First-principles data

compound  symmetry  functional  volume [Å³ per atom]
SnPbSi$_6$  R3m  PET-OMat-S (machine-learned potential)  24.3